crystal & symmetry & functional & result \\
\hline
InMg8Ni2 & C2/m & r²SCAN & Ni 3d projected DOS at the Fermi level (states/eV per Ni atom) 0.42; In 5s projected DOS at the Fermi level (states/eV per In atom) 0.055; In 5p projected DOS at the Fermi level (states/eV per In atom) 0.55 \\
LuNiSn & Pnma & r²SCAN & optical absorption per unit volume of a small spherical particle in water between 400 and 700 nm 17 μm²/μm³; optical absorption per unit volume of a small spherical particle in water between 700 and 1350 nm 6.6 μm²/μm³ \\
AlB2Hf2Ru5 & P4/mbm & r²SCAN & electric field gradient Vzz at Hf -10.4 ×10²¹ V/m²; ηQ(Hf) 0.78; Hf NQCC (absolute value) 845 MHz; maximum hafnium nuclear quadrupole resonance (NQR) frequency 169 MHz; electric field gradient Vzz at Al 0.80 ×10²¹ V/m²; ηQ(Al) 0.00 \\
Bi2Sn3Te2S4 & R-3m & r²SCAN+rVV10 & bulk-to-shear modulus ratio 1.73; longitudinal wave speed cL 3.33 km s⁻¹; speed of sound (transverse waves) 1.90 km s⁻¹; mean acoustic wave velocity 2.11 km s⁻¹; Debye temperature θD 208 K; minimum lattice thermal conductivity κ_min 0.43 W/m-K \\
Al4LaTa2 & I4/mmm & r²SCAN & ε′(633 nm) 4.4; imaginary part of the dielectric constant at a wavelength of 633 nm 19 \\
Ba2NiPd3Sb4 & P-4m2 & r²SCAN & antimony 5s occupation number per atom 1.7; DOS-weighted average of E − EF over occupied Sb 5s states -9.52 eV; antimony 5p occupation number per atom 3.8; DOS-weighted average of E − EF over occupied Sb 5p states -3.11 eV \\
AcCuSSe & P21/c & r²SCAN & mean Bader charge on copper atoms 0.36 e; mean Bader charge on actinium atoms 2.03 e; mean Bader charge on selenium atoms -1.08 e; mean Bader charge on sulfur atoms -1.30 e \\
CuNiRhTa & I-4m2 & r²SCAN & DOS at EF with SOC 0.44 per eV per atom; atomization energy per atom with SOC 5.67 eV per atom \\
O11Te4Y2 & C2/c & HSE & theoretical VBM–CBM gap 4.64 eV \\
Sr3MgAg3 & C2/m & r²SCAN & ρλ figure of merit along the worst transport axis 33.5 ×10⁻¹⁶ Ω m² \\
BBiS4Sr & P21/m & r²SCAN & b-axis hole effective mass 0.55 m_0; m*h (∥ [101]) 1.6 m_0; mh* at 13° from [10−1] 3.4 m_0 \\
Ca2InLaTe4 & P2/m & r²SCAN+rVV10 & DOS at EF with SOC 0.04 per eV per atom \\